When La4CoPt3 [Pmm2] is calculated with r²SCAN, the states at the Fermi level per eV per atom of its element (La 5d) is 0.76, the states at the Fermi level per eV per atom of its element (La 4f) is 0.079, the states at the Fermi level per eV per atom of its element (Pt 5d) is 0.11 and the states at the Fermi level per eV per atom of its element (Co 3d) is 0.47.

We ran r²SCAN on rhombohedral Co₂Ir₃ [R-3m] and found that its states at the Fermi level per eV per atom of its element (Co 3d) is 1.13 and its states at the Fermi level per eV per atom of its element (Ir 5d) is 0.77.